ReAlSi (space group Imm2); r²SCAN+rVV10; average volume per atom 13.4 Å3/atom
orthorhombic Au₄Ca₂Ba (space group Immm); r2SCAN; average volume per atom 26.6 Å3/atom